The (100) surface of CoNi2Si6 (I4/mmm) (3.8 Å film) was studied in DFT-PBEsol, where its vacuum work function equals 4.4 eV.
Within DFT-PBE, the (100) surface of TiVO4 (I-4m2) (7.5 Å film) is found to have a magnetic moment of 0.1 Bohr magnetons per atom.
Within hybrid DFT (HSE06), a sheet of In2S3 (R-3m) (3 layers) is found to have a theoretical E_gap of 1.6 eV. In experiments on bulk In2S3 (β, I41/amd), the band gap is 2.0 eV (direct).
Within DFT (LDA), a neutral O interstitial in CuAu-ordered Ga2PAs (P-4m2) (32-atom cell, from the pure elements) is found to have an energy of formation of -1.8 eV.
Within TPSS, ordered InGa0.5Al0.5O3 (No. 146) is found to have an effective mass of electrons of 0.24 m_e.
In2Ga2SSe3 (Cm) was studied in r2SCAN+D3(BJ), where its effective mass of electrons equals 0.14 m_e.
Within DFT (LDA), Sb4Se3STe2 (Pm) is found to have a mixing enthalpy with respect to R3m Sb2Se2Te and R3m Sb2S2Te of -2.386 meV atom⁻¹.
Within revTPSS, B1 C2 N1 (No. 25) is found to have a theoretical width of the largest electronic gap close to E_F of 1.567 eV and a theoretical energy gap between occupied and unoccupied states of 1.567 eV. Experimentally, B1 C2 N1 (phase not stated) has a band gap of 2.0 eV.